Relaxed structures from a DFT study of these cases:
- a 2-atom Re cluster on α-cristobalite SiO2(101) with 2.4 OSiMe3 and 2.4 OH per nm²
- a single Re adatom on α-cristobalite SiO2(101) with 2.4 OSiMe3 and 2.4 OH per nm²
- a 3-atom Re cluster on α-cristobalite SiO2(101) with 2.4 OSiMe3 and 2.4 OH per nm²
- a 4-atom Re cluster on α-cristobalite SiO2(101) with 2.4 OSiMe3 and 2.4 OH per nm²
- a 5-atom Re cluster on α-cristobalite SiO2(101) with 2.4 OSiMe3 and 2.4 OH per nm²
- a 6-atom Re cluster on α-cristobalite SiO2(101) with 2.4 OSiMe3 and 2.4 OH per nm²

They can include metastable forms and reference structures, such as a clean host or a free molecule. Learned potentials proposed many of the starting structures, and made any amorphous part.

A slab (C12H48O64Re6Si36, net moment 2 μB), relaxed in r2SCAN+rVV10 with the first 40 atoms held:
166
Lattice="12.8567 0 0 -2.0524 12.6918 0 0 0 30.6" pbc="T T F"
H 7.08 2.814 2
H 3.353 5.987 2
H -0.375 9.16 2
H 8.755 12.333 2
H 1.73 0.184 2.474
H 10.859 3.357 2.474
H 7.132 6.53 2.474
H 3.405 9.703 2.474
O 5.86 1.102 3.332
O 2.133 4.275 3.332
O 11.262 7.448 3.332
O 7.535 10.621 3.332
Si 6.589 2.542 3.355
Si 2.862 5.715 3.355
Si -0.866 8.888 3.355
Si 8.264 12.061 3.355
Si 2.254 0.294 3.843
O 9.266 0.518 3.774
Si 11.383 3.467 3.843
O 5.539 3.691 3.774
Si 7.656 6.64 3.843
O 1.812 6.864 3.774
Si 3.929 9.813 3.843
O 10.942 10.037 3.774
O 0 2.816 3.898
O 9.129 5.989 3.898
O 5.402 9.162 3.898
O 1.675 12.335 3.898
Si 5.232 0.017 4.345
O 2.383 1.84 4.29
Si 1.505 3.19 4.345
O 11.512 5.013 4.29
Si 10.634 6.363 4.345
O 7.785 8.186 4.29
Si 6.907 9.536 4.345
O 4.058 11.358 4.29
O 7.806 2.577 4.414
O 4.078 5.75 4.414
O 0.351 8.923 4.414
O 9.48 12.096 4.414
Si 9.106 1.725 4.835
Si 1.648 8.069 4.836
Si 10.778 11.233 4.848
O 10.414 2.671 4.866
Si 5.373 4.89 4.856
O 6.68 5.844 4.865
O 2.956 9.016 4.867
O -0.775 12.19 4.868
O 1.592 3.845 5.823
O 10.707 6.995 5.82
O 5.252 0.591 5.86
O 6.882 10.144 5.861
O 8.911 1.145 6.324
O 5.168 4.301 6.345
O 1.403 7.479 6.309
O 10.572 10.626 6.331
O 0.448 1.909 7.104
O 9.425 5.148 7.174
Si 1.092 3.392 7.283
Si 10.169 6.582 7.278
Si 4.801 0.22 7.373
O 5.768 8.318 7.36
Si 6.455 9.781 7.385
O 2.124 11.418 7.379
O 3.57 6.903 7.698
O 9.1 7.688 7.743
O 11.079 0.665 7.772
Si 9.582 1.269 7.782
O 7.276 3.746 7.843
O -0.08 4.379 7.799
Si 5.776 4.351 7.845
Si 2.073 7.498 7.772
O -0.131 10.076 7.794
Si -1.626 10.669 7.809
O 3.705 1.29 7.876
O 5.412 10.845 8.026
Si 12.609 0.919 8.16
O 9.668 2.791 8.314
Si 8.783 4.145 8.275
O 11.404 6.559 8.313
Si 5.023 7.247 8.319
O -1.529 12.216 8.298
O 6.077 0.32 8.365
O 2.265 3.396 8.379
O 5.888 5.883 8.377
O 2.168 8.994 8.386
O 7.744 9.824 8.357
Si 1.348 10.401 8.376
O 1.168 6.554 8.707
O 8.7 0.392 8.787
O 4.845 3.485 8.83
Si -0.184 5.67 8.777
Si 8.98 8.892 8.813
O 10.325 9.791 8.811
Si 3.535 2.526 8.919
Si 5.304 12.196 8.916
O -0.075 1.617 9.66
H -0.295 2.547 9.822
O 8.869 4.785 9.762
O 4.91 7.801 9.844
H 8.476 5.65 9.913
O 1.339 11.043 9.851
H 4.313 8.543 9.985
O 8.734 8.212 10.242
O -0.374 5.166 10.287
O 3.298 2.022 10.406
H 0.558 11.087 10.438
O 5.177 11.943 10.509
H 7.27 2.434 10.602
H -1.041 8.122 10.702
H 0.718 8.198 10.717
H 5.677 1.88 11.105
H 9.655 1.582 11.269
H 2.409 6.158 11.338
C -0.153 7.869 11.288
H 6.092 9.427 11.29
C 6.719 1.94 11.409
H 2.553 12.51 11.372
Re 0.494 0.527 11.487
H 6.699 6.28 11.544
Si -0.015 6.044 11.672
H 7.911 12.564 11.736
Si 7.526 0.305 11.767
Si 8.191 8.22 11.804
C 9.351 0.777 11.939
H 7.345 10.506 11.924
Si 2.823 1.495 11.959
H 1.917 4.587 11.959
C 6.894 9.516 12.021
C 1.755 5.66 12.059
H 8.284 5.741 12.136
C 7.533 6.531 12.205
H -0.166 8.464 12.207
H 10.535 8.834 12.184
C 4.136 0.098 12.315
H 6.785 2.596 12.283
H 4.403 3.3 12.523
Re 10.696 11.081 12.545
H 10.599 5.702 12.589
H 1.861 11.747 12.722
C 11.61 5.468 12.932
C 9.671 8.689 12.857
H 4.86 0.516 13.008
H 9.411 1.129 12.993
H 6.459 9.45 13.021
Re 11.578 0.436 13.057
C 3.57 2.848 13.071
H 11.677 4.383 13.059
H 2.063 5.961 13.062
Re -0.084 12.061 13.145
H 7.146 6.524 13.227
H 4.316 11.366 13.261
H 2.91 3.652 13.376
C 5.081 12.133 13.368
H 9.424 9.602 13.456
H 9.998 7.956 13.595
Re 0.735 1.537 13.83
H 5.986 11.659 13.754
H 11.761 5.929 13.91
H 3.961 2.387 13.981
H 6.796 0.154 14.126
H 0.938 4.217 14.307
Re -1.862 12.16 14.773
C 0.833 3.335 14.947
H 1.712 3.287 15.601
H -0.046 3.477 15.581

A slab (C12H48O64Re6Si36), relaxed in r2SCAN+rVV10 with the first 40 atoms held:
166
Lattice="12.8567 0 0 -2.0524 12.6918 0 0 0 30.6" pbc="T T F"
H 7.08 2.814 2
H 3.353 5.987 2
H -0.375 9.16 2
H 8.755 12.333 2
H 1.73 0.184 2.474
H 10.859 3.357 2.474
H 7.132 6.53 2.474
H 3.405 9.703 2.474
O 5.86 1.102 3.332
O 2.133 4.275 3.332
O 11.262 7.448 3.332
O 7.535 10.621 3.332
Si 6.589 2.542 3.355
Si 2.862 5.715 3.355
Si -0.866 8.888 3.355
Si 8.264 12.061 3.355
Si 2.254 0.294 3.843
O 9.266 0.518 3.774
Si 11.383 3.467 3.843
O 5.539 3.691 3.774
Si 7.656 6.64 3.843
O 1.812 6.864 3.774
Si 3.929 9.813 3.843
O 10.942 10.037 3.774
O 0 2.816 3.898
O 9.129 5.989 3.898
O 5.402 9.162 3.898
O 1.675 12.335 3.898
Si 5.232 0.017 4.345
O 2.383 1.84 4.29
Si 1.505 3.19 4.345
O 11.512 5.013 4.29
Si 10.634 6.363 4.345
O 7.785 8.186 4.29
Si 6.907 9.536 4.345
O 4.058 11.358 4.29
O 7.806 2.577 4.414
O 4.078 5.75 4.414
O 0.351 8.923 4.414
O 9.48 12.096 4.414
Si 9.106 1.723 4.836
Si 5.379 4.896 4.835
Si 1.642 8.064 4.847
Si 10.778 11.227 4.848
O 10.411 2.673 4.866
O 6.682 5.85 4.864
O 2.954 9.011 4.866
O -0.781 12.191 4.866
O 1.567 3.886 5.809
O 10.742 6.986 5.835
O 6.913 10.18 5.84
O 5.215 0.581 5.865
O 8.9 1.126 6.315
O 5.204 4.282 6.311
O 1.378 7.481 6.327
O 10.595 10.548 6.308
O 5.588 8.372 7.144
O 0.355 2.072 7.152
O 9.528 5.154 7.208
Si 1.084 3.511 7.298
Si 10.226 6.606 7.313
Si 6.342 9.793 7.303
Si 4.756 0.271 7.391
O 1.973 11.527 7.464
O 3.499 6.87 7.727
O 9.139 7.721 7.746
O 11.071 0.622 7.763
Si 9.575 1.226 7.775
O 7.347 3.843 7.846
Si 5.849 4.434 7.779
Si 2.043 7.57 7.795
Si -1.628 10.729 7.787
O 3.716 1.403 7.887
O -0.014 4.553 7.868
O -0.183 10.046 7.923
O 5.325 10.89 7.901
O -1.474 12.32 8.029
Si 12.588 0.977 8.15
O 5.917 5.992 8.226
Si 4.975 7.307 8.201
O 9.704 2.756 8.275
O 2.308 3.521 8.341
Si 8.871 4.138 8.285
O 2.217 9.085 8.312
O 6.05 0.368 8.356
O 11.396 6.635 8.427
O 7.547 9.7 8.377
Si 1.319 10.438 8.485
O 8.675 0.357 8.769
O 4.926 3.598 8.784
O 1.13 6.754 8.844
Si 8.841 8.869 8.824
O 10.093 9.987 8.784
Si 3.597 2.679 8.865
Si -0.161 5.793 8.903
Si 5.256 12.19 8.875
O -0.144 1.651 9.671
O 4.99 7.925 9.7
H 12.386 2.559 9.754
O 9.038 4.738 9.778
H 4.473 8.72 9.867
O 1.334 10.931 10.003
H 8.372 5.345 10.115
O 8.678 8.255 10.298
O 3.418 2.289 10.409
O -0.299 5.22 10.403
H 6.555 6.002 10.407
O 5.105 11.797 10.425
H 2.713 5.402 10.581
H 6.291 2.102 10.737
H 8.063 2.061 10.686
H 4.441 5.083 10.731
Re 10.366 10.874 10.756
H 6.353 9.898 11.064
C 7.188 1.833 11.3
C 3.485 5.015 11.251
Re -0.162 11.233 11.262
C 6.91 6.227 11.411
H 10.599 7.479 11.372
Re 0.304 0.363 11.549
H 0.715 3.123 11.463
H -0.579 8.054 11.549
Si 7.722 7.897 11.646
Si 7.22 0.039 11.817
Si 3.175 3.247 11.754
H 7.534 5.411 11.789
C 6.491 9.249 11.927
Si -0.595 5.673 11.982
H 6.018 6.233 12.043
C 11.51 7.374 11.955
H 7.576 12.177 12.031
H 10.181 4.386 12.093
H 3.538 5.676 12.116
H 7.246 2.476 12.182
C 1.424 2.857 12.245
H 5.518 8.831 12.197
H 2.783 12.365 12.341
H 1.523 1.748 12.425
H 1.489 6.831 12.553
H 11.517 3.403 12.698
C 11.098 4.412 12.689
Re -1.572 9.878 12.715
C 6.797 12.499 12.75
H 6.838 9.864 12.756
C 3.735 12.18 12.847
H 5.311 2.868 12.979
C 0.91 6.028 13.017
H 11.314 7.59 13.023
H 3.801 11.104 13.03
Re 9.736 11.707 12.955
H 9.15 0.769 13.174
C 4.248 2.742 13.173
H 1.077 3.248 13.197
H 1.58 5.209 13.247
H 9.261 6.752 13.274
C 8.62 7.633 13.259
H 4.055 1.702 13.448
Re -0.757 12.007 13.525
H 9.171 8.507 13.62
H 6.695 11.774 13.56
H 10.835 4.662 13.72
H 3.702 12.679 13.818
H 3.989 3.358 14.039
H 0.534 6.423 13.967
H 7.811 7.447 13.977
H 0.293 12.643 14.78

A slab (C12H48O64Re6Si36, net moment 2 μB), relaxed in PBEsol with the first 40 atoms held:
166
Lattice="12.8567 0 0 -2.0524 12.6918 0 0 0 30.6" pbc="T T F"
H 7.08 2.814 2
H 3.353 5.987 2
H -0.375 9.16 2
H 8.755 12.333 2
H 1.73 0.184 2.474
H 10.859 3.357 2.474
H 7.132 6.53 2.474
H 3.405 9.703 2.474
O 5.86 1.102 3.332
O 2.133 4.275 3.332
O 11.262 7.448 3.332
O 7.535 10.621 3.332
Si 6.589 2.542 3.355
Si 2.862 5.715 3.355
Si -0.866 8.888 3.355
Si 8.264 12.061 3.355
Si 2.254 0.294 3.843
O 9.266 0.518 3.774
Si 11.383 3.467 3.843
O 5.539 3.691 3.774
Si 7.656 6.64 3.843
O 1.812 6.864 3.774
Si 3.929 9.813 3.843
O 10.942 10.037 3.774
O 0 2.816 3.898
O 9.129 5.989 3.898
O 5.402 9.162 3.898
O 1.675 12.335 3.898
Si 5.232 0.017 4.345
O 2.383 1.84 4.29
Si 1.505 3.19 4.345
O 11.512 5.013 4.29
Si 10.634 6.363 4.345
O 7.785 8.186 4.29
Si 6.907 9.536 4.345
O 4.058 11.358 4.29
O 7.806 2.577 4.414
O 4.078 5.75 4.414
O 0.351 8.923 4.414
O 9.48 12.096 4.414
Si 9.106 1.722 4.85
O 10.418 2.672 4.881
Si 5.377 4.893 4.856
O 6.688 5.845 4.882
Si 1.651 8.064 4.862
O 2.96 9.019 4.884
Si 10.777 11.235 4.867
O -0.763 12.181 4.883
O 1.648 3.794 5.841
O 5.263 0.639 5.852
O 10.684 6.983 5.853
O 6.888 10.128 5.863
O 8.874 1.149 6.343
O 5.142 4.313 6.35
O 1.436 7.501 6.37
O 10.54 10.669 6.371
O 0.503 1.858 7.207
O 9.476 5.11 7.217
Si 1.151 3.34 7.311
Si 10.206 6.552 7.344
O 2.149 11.41 7.284
Si 4.847 0.215 7.356
O 5.81 8.274 7.409
Si 6.475 9.752 7.391
O 11.083 0.638 7.697
O 0.006 4.396 7.746
Si 9.587 1.235 7.796
O 7.305 3.738 7.768
Si 5.811 4.355 7.827
O -0.156 10.148 7.767
O 3.573 6.955 7.854
Si 2.061 7.521 7.868
O 9.14 7.622 7.927
Si -1.673 10.726 7.863
O 3.706 1.198 7.965
O 5.402 10.814 7.983
Si 12.554 0.958 8.303
Si 8.791 4.109 8.299
O 7.787 9.839 8.333
Si 1.336 10.44 8.287
O 6.104 0.295 8.365
O 9.671 2.752 8.373
O 2.34 3.39 8.413
O 5.906 5.864 8.421
O 11.453 6.495 8.379
Si 5.061 7.256 8.435
O 2.101 9.037 8.485
O -1.585 12.23 8.462
O 8.723 0.335 8.815
O 4.936 3.432 8.82
Si -0.127 5.598 8.822
O 1.173 6.574 8.833
Si 3.609 2.512 8.935
Si 8.979 8.907 8.91
O 10.345 9.789 8.883
Si 5.322 12.136 8.924
H 1.169 12.211 9.748
O 12.51 1.671 9.758
H 12.338 2.63 9.823
O 8.79 4.747 9.802
O 1.29 11.234 9.765
H 8.238 5.538 9.933
O 5.065 7.78 9.969
O -0.273 4.869 10.264
H 4.349 8.341 10.323
O 8.619 8.397 10.391
O 3.446 1.998 10.454
O 5.141 11.796 10.49
H 7.691 2.225 10.783
H 10.276 6.704 10.868
H -1.11 7.746 10.899
H 3.32 5.072 11.034
H 6.02 1.827 11.268
H 9.938 0.834 11.447
C 11.172 6.977 11.44
H 4.93 4.452 11.464
H 6.46 10.095 11.549
C 7.075 1.762 11.572
H 0.802 3.079 11.603
H 7.908 11.776 11.731
Si 7.636 0.007 11.841
C 3.876 4.485 11.783
Si -0.676 5.483 11.779
Re 1.079 10.605 11.806
H 10.508 9.659 11.938
C 9.492 0.026 12.049
Si 3.23 2.745 11.961
H 1.511 6.647 11.983
Si 8.331 8.532 12.025
H 10.262 4.019 12.144
C 6.713 9.37 12.334
H 1.167 1.519 12.391
C 1.43 2.592 12.359
H 7.261 6.371 12.395
H 10.892 7.424 12.405
H 5.898 8.632 12.378
H 7.215 2.365 12.484
C 11.203 4.197 12.691
H 3.839 5.033 12.737
C 0.881 6.028 12.687
H 9.016 6.149 12.653
H 11.728 3.238 12.799
C 8.176 6.841 12.793
C 9.733 9.6 12.76
H 4.153 0.737 13.015
H 1.541 5.225 13.04
H 9.372 10.61 13.01
H 9.767 0.203 13.102
Re 1.162 8.481 13.051
H 4.763 10.747 13.087
C 4.147 1.827 13.294
H 6.751 9.893 13.302
Re -0.746 9.99 13.296
C 4.753 11.854 13.298
H 1.208 3.014 13.352
H 3.707 12.246 13.41
H 5.187 2.135 13.464
H 0.549 6.574 13.632
Re 2.663 10.319 13.587
H 10.947 4.559 13.7
H 10.101 9.084 13.688
H 8.013 6.971 13.877
Re 0.706 11.81 13.853
H 3.591 1.944 14.24
H 5.287 12.01 14.247
Re 0.863 9.713 15.093

A slab (C12H48O64Re6Si36, net moment 2 μB), relaxed in rev-vdW-DF2 with the first 40 atoms held:
166
Lattice="12.8567 0 0 -2.0524 12.6918 0 0 0 30.6" pbc="T T F"
H 7.08 2.814 2
H 3.353 5.987 2
H -0.375 9.16 2
H 8.755 12.333 2
H 1.73 0.184 2.474
H 10.859 3.357 2.474
H 7.132 6.53 2.474
H 3.405 9.703 2.474
O 5.86 1.102 3.332
O 2.133 4.275 3.332
O 11.262 7.448 3.332
O 7.535 10.621 3.332
Si 6.589 2.542 3.355
Si 2.862 5.715 3.355
Si -0.866 8.888 3.355
Si 8.264 12.061 3.355
Si 2.254 0.294 3.843
O 9.266 0.518 3.774
Si 11.383 3.467 3.843
O 5.539 3.691 3.774
Si 7.656 6.64 3.843
O 1.812 6.864 3.774
Si 3.929 9.813 3.843
O 10.942 10.037 3.774
O 0 2.816 3.898
O 9.129 5.989 3.898
O 5.402 9.162 3.898
O 1.675 12.335 3.898
Si 5.232 0.017 4.345
O 2.383 1.84 4.29
Si 1.505 3.19 4.345
O 11.512 5.013 4.29
Si 10.634 6.363 4.345
O 7.785 8.186 4.29
Si 6.907 9.536 4.345
O 4.058 11.358 4.29
O 7.806 2.577 4.414
O 4.078 5.75 4.414
O 0.351 8.923 4.414
O 9.48 12.096 4.414
Si 9.106 1.722 4.851
O 10.42 2.672 4.89
Si 5.374 4.89 4.86
O 6.689 5.844 4.892
Si 1.649 8.06 4.872
O 2.961 9.019 4.895
Si 10.777 11.231 4.879
O -0.761 12.183 4.893
O 1.664 3.805 5.837
O 10.687 7.005 5.846
O 5.26 0.626 5.858
O 6.854 10.152 5.861
O 8.865 1.134 6.335
O 5.122 4.295 6.347
O 1.43 7.485 6.381
O 10.559 10.652 6.387
O 0.495 1.874 7.205
O 9.451 5.126 7.178
Si 1.13 3.367 7.299
Si 10.17 6.578 7.328
O 2.105 11.427 7.349
Si 4.81 0.237 7.365
O 5.755 8.296 7.395
Si 6.415 9.783 7.388
O 11.086 0.617 7.691
O 7.297 3.7 7.743
O -0.035 4.433 7.675
Si 9.59 1.226 7.784
Si 5.808 4.341 7.818
O 3.663 1.256 7.902
O 3.559 6.898 7.882
Si 2.051 7.491 7.888
O 9.091 7.657 7.88
O -0.165 10.11 7.866
Si -1.68 10.713 7.898
O 5.332 10.832 8.007
Si 12.556 0.957 8.3
O 9.688 2.759 8.341
Si 8.783 4.105 8.259
O 7.733 9.879 8.328
O 6.058 0.339 8.39
O 2.3 3.438 8.427
O 5.943 5.864 8.387
O 11.402 6.518 8.389
Si 5.059 7.238 8.424
Si 1.341 10.417 8.358
O 2.129 9.013 8.498
O -1.572 12.232 8.47
O 8.707 0.335 8.789
O 4.915 3.452 8.828
Si -0.18 5.596 8.797
Si 3.575 2.537 8.916
O 1.131 6.564 8.854
Si 8.914 8.922 8.894
O 10.29 9.802 8.91
Si 5.281 12.173 8.941
O 12.495 1.682 9.755
H 12.321 2.642 9.81
O 8.769 4.773 9.755
H 8.143 5.505 9.894
O 1.347 11.142 9.88
H 1.202 12.113 9.923
O 5.088 7.753 9.967
O -0.359 4.795 10.204
H 4.374 8.306 10.334
O 3.419 1.99 10.427
O 8.509 8.374 10.353
H 8.015 2.371 10.542
O 5.137 11.91 10.53
H 2.922 5.069 10.845
H 10.089 6.574 10.864
H 11.564 7.585 11.001
H 6.339 2.063 11.053
H 10.202 0.844 11.154
H 4.62 4.699 11.226
H 8.012 11.78 11.292
C 7.393 1.976 11.355
H 6.282 10.102 11.447
C 10.969 6.79 11.477
C 3.586 4.606 11.594
C 9.733 0.039 11.737
Si 7.856 0.204 11.75
H 0.733 2.827 11.718
Si 11.968 5.266 11.73
Si 3.204 2.795 11.909
H 10.07 3.726 11.872
Re 1.097 10.385 11.931
Si 8.126 8.498 11.973
H 10.345 9.536 11.956
H 1.269 6.395 12.102
H 7.552 2.626 12.23
H 6.971 6.356 12.174
C 6.55 9.429 12.269
H 1.326 1.307 12.413
C 1.458 2.403 12.421
H 5.709 8.736 12.419
C 10.974 3.883 12.481
H 3.519 5.197 12.52
H 10.662 7.17 12.461
H 11.517 2.932 12.555
H 8.682 6.078 12.604
C 7.852 6.788 12.681
H 10.139 0.094 12.76
C 0.605 5.773 12.765
C 9.566 9.489 12.764
H 9.237 10.504 13.029
H 5.389 2.511 13.118
H 4.38 1.03 13.164
C 4.363 2.133 13.205
H 1.242 4.974 13.156
Re 0.986 8.253 13.174
H 6.649 10.026 13.188
Re -0.851 9.86 13.325
H 1.231 2.753 13.439
H 4.879 11.271 13.4
C 5.089 12.356 13.39
H 10.653 4.168 13.496
H 6.201 0.18 13.614
H 0.197 6.314 13.665
H 7.58 6.889 13.745
H 9.908 8.947 13.678
Re 2.556 9.973 13.825
Re 0.705 11.579 14.005
H 3.976 2.419 14.196
H 5.795 12.568 14.209
Re 0.623 9.479 15.236
